When Cr on B's site in BN [F-43m] (charge -2, spin 5/2, about Td symmetry, nucleus: B with 4 N at 1.48 to 1.59 Å, 2.58 Å from the atom with the most spin, mean of 12 alike) is calculated with HSE (remark: in a test radical the isotropic part was over 25% off the all-electron value), the isotropic component of the boron-11 hyperfine interaction is 2.21 MHz and the axial part b of the boron-11 hyperfine tensor (where A∥ = a + 2b) is 1.12 MHz.